{"compound": "rhombohedral CdHg₂Zn₂Te₅", "space_group": "R3m", "method": "SevenNet-0 (machine-learned potential)", "C44 [GPa]": 9.77, "Poisson's ratio (Hill)": 0.366, "vL (polycrystal) [km/s]": 2.809, "transverse sound velocity vt of the polycrystalline aggregate [km/s]": 1.291, "elastic Debye temperature θD [K]": 134.1}
{"compound": "tetragonal Pd₆ZnSi", "space_group": "I4/mmm", "method": "PET-OMat-S (machine-learned potential)", "C44 [GPa]": 72.11, "Poisson's ratio (Hill)": 0.362, "vL (polycrystal) [km/s]": 4.654, "transverse sound velocity vt of the polycrystalline aggregate [km/s]": 2.163, "elastic Debye temperature θD [K]": 296.3}
{"compound": "tetragonal TiAu₈", "space_group": "I4/mmm", "method": "SevenNet-0 (machine-learned potential)", "C44 [GPa]": 11.17, "largest normal-mode wavenumber at the simulation cell's Brillouin-zone center [cm-1]": 126.6, "Poisson's ratio (Hill)": 0.463, "vL (polycrystal) [km/s]": 3.036, "transverse sound velocity vt of the polycrystalline aggregate [km/s]": 0.795, "elastic Debye temperature θD [K]": 103.5}
{"compound": "tetragonal La₂Ni₂O₅", "space_group": "P4₂/m", "method": "r²SCAN", "C44 [GPa]": 50.40, "Poisson's ratio (Hill)": 0.312, "vL (polycrystal) [km/s]": 5.871, "transverse sound velocity vt of the polycrystalline aggregate [km/s]": 3.070, "elastic Debye temperature θD [K]": 433.5}
{"compound": "tetragonal Pt₃AgGa₂", "space_group": "P4/mmm", "method": "PET-MAD-S 1.6 (machine-learned potential)", "C44 [GPa]": 41.88, "Poisson's ratio (Hill)": 0.378, "vL (polycrystal) [km/s]": 3.724, "transverse sound velocity vt of the polycrystalline aggregate [km/s]": 1.652, "elastic Debye temperature θD [K]": 224.0}
{"compound": "SnGeSi5C", "space_group": "I-4", "method": "PET-MAD-S 1.6 (machine-learned potential)", "C44 [GPa]": 80.06, "largest normal-mode wavenumber at the simulation cell's Brillouin-zone center [cm-1]": 688.2, "mixing energy relative to Ge₂Si₅C and Sn₂Si₅C in the I4̄ structure [meV per atom]": -10.48, "Poisson's ratio (Hill)": 0.221, "vL (polycrystal) [km/s]": 6.840, "transverse sound velocity vt of the polycrystalline aggregate [km/s]": 4.091}
{"compound": "Zr3PdZn2", "space_group": "P4/mmm", "method": "PET-OMat-S (machine-learned potential)", "C44 [GPa]": 49.21, "Poisson's ratio (Hill)": 0.368}
{"compound": "NiCuTe", "space_group": "F-43m", "method": "GGA-PBEsol", "C44 [GPa]": 28.31, "Poisson's ratio (Hill)": 0.411, "vL (polycrystal) [km/s]": 4.180, "transverse sound velocity vt of the polycrystalline aggregate [km/s]": 1.626, "elastic Debye temperature θD [K]": 217.2}
{"compound": "Pt4Si", "space_group": "P4/nmm", "method": "GGA-PBEsol", "C44 [GPa]": 71.57, "Poisson's ratio (Hill)": 0.359, "vL (polycrystal) [km/s]": 4.480, "transverse sound velocity vt of the polycrystalline aggregate [km/s]": 2.102, "elastic Debye temperature θD [K]": 284.5}
{"compound": "hexagonal Hf₃PtAl₃Ge₂", "space_group": "P6̄2m", "method": "SevenNet-0 (machine-learned potential)", "C44 [GPa]": 26.42, "Poisson's ratio (Hill)": 0.402, "vL (polycrystal) [km/s]": 3.765, "transverse sound velocity vt of the polycrystalline aggregate [km/s]": 1.524, "elastic Debye temperature θD [K]": 198.4}
{"compound": "trigonal Rb₂MgFeH₆", "space_group": "P3̄m1", "method": "r²SCAN", "C44 [GPa]": 7.25, "Poisson's ratio (Hill)": 0.243, "vL (polycrystal) [km/s]": 3.861, "transverse sound velocity vt of the polycrystalline aggregate [km/s]": 2.251, "elastic Debye temperature θD [K]": 302.1}
{"compound": "tetragonal Ir₅CoAl₄", "space_group": "P4/mmm", "method": "PET-OMat-S (machine-learned potential)", "C44 [GPa]": 135.2, "Poisson's ratio (Hill)": 0.292, "vL (polycrystal) [km/s]": 5.231, "transverse sound velocity vt of the polycrystalline aggregate [km/s]": 2.833, "elastic Debye temperature θD [K]": 394.4}